DFT results

K3CeNb2O8 (P-3m1, #164) / r2SCAN+U / magnetisation 0.045 T
Na2TlNpCl6 (R3) / r2SCAN+rVV10 / magnetisation 0.16 T
Rb2BaPu3O12 (P-1, #2) / r2SCAN+U / magnetisation 0.073 T
CaVP4O12 (C2/c, #15) / r2SCAN+U / magnetisation 0.15 T
ZrNi2Rh (P4/mmm) / r2SCAN meta-GGA / magnetisation 0.13 T / spin polarisation at Fermi level -68 %
Cr3FeB2 (Fmm2, #42) / r2SCAN meta-GGA / magnetisation 0.27 T / spin polarisation at Fermi level -29 %
Mn3Pd3Au2 (Cmmm, #65) / r2SCAN meta-GGA / magnetisation 0.47 T / spin polarisation at Fermi level 35 %
K2CeNb5O15 (P4/mbm, #127) / r2SCAN+U / magnetisation 0.037 T
Li6CuB4O10 (P-1, #2) / r2SCAN+U / magnetisation 0.059 T
VCo5Ga2 (I4/mmm) / r2SCAN meta-GGA / magnetisation 0.91 T / spin polarisation at Fermi level -24 %
SrMnAl4 (Pmma, #51) / r2SCAN meta-GGA / magnetisation 0.25 T / spin polarisation at Fermi level -61 %
MgFe4P12 (Im-3, #204) / r2SCAN meta-GGA / magnetisation 0.080 T / spin polarisation at Fermi level -77 %
Ce2Np2N7 (Fd-3m, #227) / r2SCAN meta-GGA / magnetisation 0.076 T
Sc7Sn3 (Immm, #71) / r2SCAN meta-GGA / magnetisation 0.31 T / spin polarisation at Fermi level 38 %
MnAlCr2Se6 (R3) / r2SCAN meta-GGA / magnetisation 0.57 T / spin polarisation at Fermi level 100 %
Cs3NpCl6 (C2/m) / r2SCAN+rVV10 / magnetisation 0.12 T